| crystal | space group | system | theory | calculated band gap [eV] |
|---|---|---|---|---|
| MoNaF6 | Fm-3m, #225 | (001) face, 4.2 Å slab | HSE | 2.38 |
| Zn5VHf6 | Cmmm, #65 | - | r²SCAN | 0.00 |
| GaPd2SrSi | P4/nmm, #129 | (100) face, 6.4 Å slab | HSE03 | 0.00 |
| Ga4V2Ca | I4/mmm, #139 | - | rMS-RPBEl | 0.00 |